Calculated properties

Q: What does transition-state theory on optB88-vdW//r2SCAN+rVV10 give for the reaction Hf(OiPr)4 → C12H27HfO4* + H* (by C-H scission; Hf(OiPr)4 = tetraisopropoxohafnium) at a full inhibitor layer of acetic acid (bound by AcOH → C2H3O2* + ½ H2; 6.7 per nm²) on Cu(111) (clean surface) (1.48 nm² slab cell, gas phase at 10 Pa) (remark: not checked against measurements; a product has no bond to the surface, and might desorb; assumes that the H is carried off; the inhibitors move aside, over an unknown barrier; with estimated vibrations)?
A: The log10 of the net rate per site in s⁻¹, ignoring competing reactions (150 °C) is -24.5, the log10 of the net rate per site in s⁻¹, ignoring competing reactions (250 °C) is -20.5 and the log10 of the net rate per site in s⁻¹, ignoring competing reactions (350 °C) is -17.8.

Task: estimate the transition-state theory on ωB97M-V//r2SCAN+rVV10 result for the reaction Mo(CO)6 → Mo(CO)5* + CO at a full inhibitor layer of trimethoxy(phenyl)silane (bound by SiPh(OMe)3 + H* → SiC8H11O2* + CH4O; 1.8 per nm²), less one molecule per cell, on amorphous Al2O3 surface bearing 7.2 OH groups per nm² (1.11 nm² slab cell, gas phase at 10 Pa) (remark: not checked against measurements; one patch of a glass that a learned potential made; the slab has a lower form; with estimated vibrations).
Answer: log10 of the net rate per site in s⁻¹, ignoring competing reactions (150 °C) -5.2, log10 of the net rate per site in s⁻¹, ignoring competing reactions (250 °C) -4.3 and log10 of the net rate per site in s⁻¹, ignoring competing reactions (350 °C) -3.6

Q: What does transition-state theory on rev-vdW-DF2//r2SCAN+rVV10 give for the reaction C5H9O* → C4H9* + CO* at a full inhibitor layer of pivalic acid (bound by tBuCOOH → C5H9O* + O* + ½ H2; 2.6 per nm²) on bare Mo(110) (1.54 nm² cell) (remark: r2SCAN+rVV10 missed its lab check on layers' densities and losses; faster ways of decomposing weren't searched; the product can fall back, so it assumes a further step that takes 1 s; the products may lie far above their lowest places; with estimated vibrations)?
A: The log10 of the net rate per site in s⁻¹, ignoring competing reactions (150 °C) is -17.9, the log10 of the net rate per site in s⁻¹, ignoring competing reactions (250 °C) is -14.5, the log10 of the net rate per site in s⁻¹, ignoring competing reactions (350 °C) is -12.2 and the log10 of the net rate per site in s⁻¹, ignoring competing reactions (450 °C) is -10.6.

Q: What does transition-state theory on optB88-vdW//r2SCAN+rVV10 give for the reaction Cu(hfac)2 → Cu(hfac)* + hfac* (Cu(hfac)2 = bis(hexafluoroacetylacetonato)copper) at a full inhibitor layer of aniline (bound by aniline → C6H6N* + ½ H2; 1.9 per nm²) on bare Ru(0001) (1.57 nm² cell, gas at 10 Pa) (remark: not checked against measurements; from a constrained structure, not a true saddle; with estimated vibrations)?
A: The log10 of the net rate per site in s⁻¹, ignoring competing reactions (150 °C) is 4.1, the log10 of the net rate per site in s⁻¹, ignoring competing reactions (250 °C) is 4.0 and the log10 of the net rate per site in s⁻¹, ignoring competing reactions (350 °C) is 4.0.

Task: estimate the transition-state theory on optB88-vdW//r2SCAN+rVV10 result for the reaction Cl* + aniline → NHPh* + HCl on chlorinated monoclinic HfO2(-111), with 2.3 terminal Cl and 6.9 bridging Cl per nm² (1.31 nm² cell, gas at 10 Pa) (remark: r2SCAN+rVV10 missed its lab check on sticking probabilities; a lower path may exist; includes the strain of a crowded layer; the saddle may be that of another motion).
Answer: log10 of the net rate per site in s⁻¹, ignoring competing reactions (150 °C) -11.8, log10 of the net rate per site in s⁻¹, ignoring competing reactions (250 °C) -9.9, log10 of the net rate per site in s⁻¹, ignoring competing reactions (350 °C) -8.5 and log10 of the net rate per site in s⁻¹, ignoring competing reactions (450 °C) -7.6

Q: What does transition-state theory on r2SCAN+rVV10 give for the reaction Ru(tmm)(CO)3 → Ru(tmm)(CO)2* + CO* (Ru(tmm)(CO)3 = tricarbonyl(trimethylenemethane)ruthenium) at a full inhibitor layer of p-toluidine (bound by toluidine → C7H8N* + ½ H2; 5.6 per nm²) on clean (100) surface of TiN (1.78 nm² slab cell, gas phase at 10 Pa) (remark: not checked against measurements; a surface atom is drawn up, over an unknown barrier; from a constrained structure, not a true saddle; its electronic state is in doubt; the final products' energy is unknown; with estimated vibrations)?
A: The log10 of the net rate per site in s⁻¹, ignoring competing reactions (150 °C) is -75.4, the log10 of the net rate per site in s⁻¹, ignoring competing reactions (250 °C) is -61.5 and the log10 of the net rate per site in s⁻¹, ignoring competing reactions (350 °C) is -51.9.

Q: What does transition-state theory on optB88-vdW//r2SCAN+rVV10 give for the reaction Ru(tmm)(CO)3 → Ru(tmm)(CO)2* + CO* (Ru(tmm)(CO)3 = tricarbonyl(trimethylenemethane)ruthenium) at a full inhibitor layer of (dimethylamino)trimethylsilane (bound by SiMe3(NMe2) → SiC5H14N* + ½ H2; 2.0 per nm²) on Co(0001) (clean surface) (1.47 nm² slab cell, gas phase at 10 Pa) (remark: not checked against measurements; from a constrained structure, not a true saddle; the inhibitors move aside, over an unknown barrier; the product can fall back, so it assumes a further step that takes 1 s; the top may be a constrained point on the way into the layer; with estimated vibrations)?
A: The log10 of the net rate per site in s⁻¹, ignoring competing reactions (150 °C) is 4.1, the log10 of the net rate per site in s⁻¹, ignoring competing reactions (250 °C) is 3.5 and the log10 of the net rate per site in s⁻¹, ignoring competing reactions (350 °C) is 1.6.

Q: What does transition-state theory on optB88-vdW//r2SCAN+rVV10 give for the reaction Hf(NMe2)4 → C8H23HfN4* + H* (by C-H scission; Hf(NMe2)4 = tetrakis(dimethylamido)hafnium) at a full inhibitor layer of aniline (bound by aniline → aniline*; 1.3 per nm²) on Ir(111) (clean surface) (1.59 nm² slab cell, gas phase at 10 Pa) (remark: not checked against measurements; an unconfirmed saddle; assumes that the H is carried off; with estimated vibrations)?
A: The log10 of the net rate per site in s⁻¹, ignoring competing reactions (150 °C) is -1.0, the log10 of the net rate per site in s⁻¹, ignoring competing reactions (250 °C) is -2.1 and the log10 of the net rate per site in s⁻¹, ignoring competing reactions (350 °C) is -2.9.

Task: estimate the transition-state theory on rev-vdW-DF2//r2SCAN+rVV10 result for the reaction C2H5O* + H2 → EtOH + H* at a full inhibitor layer of ethanol (bound by EtOH + OH* → C2H5O* + H2O; 3.4 per nm²) on W native oxide, modeled as a-WO3 with 4.1 OH/nm² (1.46 nm² slab cell, gas phase at 10 Pa) (remark: r2SCAN+rVV10 missed its lab check on layers' densities and losses; one patch of a glass that a learned potential made; the loss may only thin the layer).
Answer: log10 of the net rate per site in s⁻¹, ignoring competing reactions (150 °C) -20.3, log10 of the net rate per site in s⁻¹, ignoring competing reactions (250 °C) -15.9, log10 of the net rate per site in s⁻¹, ignoring competing reactions (350 °C) -13.0 and log10 of the net rate per site in s⁻¹, ignoring competing reactions (450 °C) -10.8

Task: estimate the transition-state theory on HSE06-D3(BJ)//r2SCAN+rVV10 result for the reaction O-H* + Mo(C6H6)2 → O-Mo(C6H6)(C6H6·H)* on Co native oxide surface model: wurtzite CoO(0001), 5.7 OH/nm², all bridging (1.40 nm² slab cell, gas phase at 10 Pa) (remark: r2SCAN+rVV10 missed its lab check on sticking probabilities; a lower path may exist; a structure isn't fully relaxed; the product can fall back, so it assumes a further step that takes 1 s; with estimated vibrations).
Answer: log10 of the net rate per site in s⁻¹, ignoring competing reactions (150 °C) -14.2, log10 of the net rate per site in s⁻¹, ignoring competing reactions (250 °C) -13.9, log10 of the net rate per site in s⁻¹, ignoring competing reactions (350 °C) -13.8 and log10 of the net rate per site in s⁻¹, ignoring competing reactions (450 °C) -13.6

Q: What does transition-state theory on optB88-vdW//r2SCAN+rVV10 give for the reaction RuH(dmpd)* + H2 → RuH2* + Hdmpd on Si(100)-(2×1), with one H on each dimer atom, carrying the product of Si-H* + Ru(dmpd)2 → Si-Ru(dmpd)* + Hdmpd (with further changes of bonds) (1.18 nm² slab cell, gas phase at 10 Pa) (remark: not checked against measurements; a higher saddle may lie on the way; includes a rearrangement of the surface; other bonds change too; the precursor's own reaction is doubtful; the product can fall back, so it assumes a further step that takes 1 s)?
A: The log10 of the net rate per site in s⁻¹, ignoring competing reactions (150 °C) is -11.6, the log10 of the net rate per site in s⁻¹, ignoring competing reactions (250 °C) is -8.1, the log10 of the net rate per site in s⁻¹, ignoring competing reactions (350 °C) is -5.4 and the log10 of the net rate per site in s⁻¹, ignoring competing reactions (450 °C) is -3.4.

Task: estimate the transition-state theory on r2SCAN+rVV10 result for the reaction Ru(tmm)(CO)3 → C7H5O3Ru* + H* (by C-H scission; Ru(tmm)(CO)3 = tricarbonyl(trimethylenemethane)ruthenium) at a full inhibitor layer of aniline (bound by aniline → C6H6N* + ½ H2; 2.7 per nm²), less one molecule per cell, on bare W(110) (1.48 nm² cell, gas at 10 Pa) (remark: not checked against measurements; assumes that the H is carried off; with estimated vibrations).
Answer: log10 of the net rate per site in s⁻¹, ignoring competing reactions (150 °C) 4.2, log10 of the net rate per site in s⁻¹, ignoring competing reactions (250 °C) 4.2 and log10 of the net rate per site in s⁻¹, ignoring competing reactions (350 °C) 4.1

Q: What does transition-state theory on optB88-vdW//r2SCAN+rVV10 give for the reaction Ru(cymene)(chd·H)* + H2 → RuH(cymene)* + chd·H2 on hydroxylated monoclinic ZrO2(-111), with 4.5 bridging OH per nm², carrying the product of O-H* + Ru(cymene)(chd) → O-Ru(cymene)(chd·H)* (1.33 nm² slab cell, gas phase at 10 Pa) (remark: not checked against measurements; a lower path may exist)?
A: The log10 of the net rate per site in s⁻¹, ignoring competing reactions (150 °C) is -10.9, the log10 of the net rate per site in s⁻¹, ignoring competing reactions (250 °C) is -7.3, the log10 of the net rate per site in s⁻¹, ignoring competing reactions (350 °C) is -4.9 and the log10 of the net rate per site in s⁻¹, ignoring competing reactions (450 °C) is -3.2.

Q: What does transition-state theory on rev-vdW-DF2//r2SCAN+rVV10 give for the reaction Ru(chd)(CO)2* + H2 → RuH(CO)2(chd·H)* on amorphous MoO3 with 4.1 OH per nm² (a model of molybdenum's native oxide), carrying the product of Ru(chd)(CO)3 → Ru(chd)(CO)2* + CO (1.46 nm² slab cell, gas phase at 10 Pa) (remark: not checked against measurements; its electronic state is in doubt; one patch of a glass that a learned potential made; the precursor's own reaction is doubtful; the product can fall back, so it assumes a further step that takes 1 s; with estimated vibrations)?
A: The log10 of the net rate per site in s⁻¹, ignoring competing reactions (150 °C) is -8.7, the log10 of the net rate per site in s⁻¹, ignoring competing reactions (250 °C) is -9.0, the log10 of the net rate per site in s⁻¹, ignoring competing reactions (350 °C) is -9.3 and the log10 of the net rate per site in s⁻¹, ignoring competing reactions (450 °C) is -9.4.

Task: estimate the transition-state theory on optB88-vdW//r2SCAN+rVV10 result for the reaction [C4H9O3P]H* + Hf(NMe2)4 → [C4H9O3P]Hf(NMe2)3* + HNMe2 (Hf(NMe2)4 = tetrakis(dimethylamido)hafnium) at a full inhibitor layer of butylphosphonic acid (bound by BuPO3H2 → PC4H10O3* + ½ H2; 4.8 per nm²), less one molecule per cell, on Pt(111) (clean surface) (1.67 nm² slab cell, gas phase at 10 Pa) (remark: not checked against measurements; an upper limit; the reference layer relaxed to a lower form; with estimated vibrations).
Answer: log10 of the net rate per site in s⁻¹, ignoring competing reactions (150 °C) 4.1, log10 of the net rate per site in s⁻¹, ignoring competing reactions (250 °C) 4.1 and log10 of the net rate per site in s⁻¹, ignoring competing reactions (350 °C) 4.0

Task: estimate the transition-state theory on r2SCAN+rVV10 result for the reaction O-H* + TiI4 → O-TiI3* + HI at a full inhibitor layer of (dimethylamino)trimethylsilane (bound by SiMe3(NMe2) + H* → SiC3H9* + C2H7N; 0.7 per nm²) on methylated amorphous SiO2 (a model of SiOCH), with 2.8 Si-CH3 and 1.4 OH per nm² (1.45 nm² cell, gas at 10 Pa) (remark: not checked against measurements; one patch of a glass that a learned potential made; the slab may have a lower form; with estimated vibrations).
Answer: log10 of the net rate per site in s⁻¹, ignoring competing reactions (250 °C) -4.8, log10 of the net rate per site in s⁻¹, ignoring competing reactions (400 °C) -3.8 and log10 of the net rate per site in s⁻¹, ignoring competing reactions (550 °C) -3.2